K₂HgSiTe₄ (space group I4̄2m, No. 121) (+0.75% uniaxial strain along [001]) was studied in HSE06, where its lattice parameter a equals 8.653 Å, its lattice parameter c equals 7.326 Å, its calculated density equals 4.948 g/cm3, its average nearest-neighbor distance equals 2.847 Å, its shortest K–X distance (X in the first shell) equals 3.602 Å and its maximum first-shell K–neighbour separation r_max equals 3.856 Å.

Within EV93, PtCo₂CuRuAl₅ (space group Cm, No. 8) (-1.5% uniaxial strain along [010]) is found to have a density of states within about 0.2 eV of the Fermi energy of 0.580 states/eV per atom.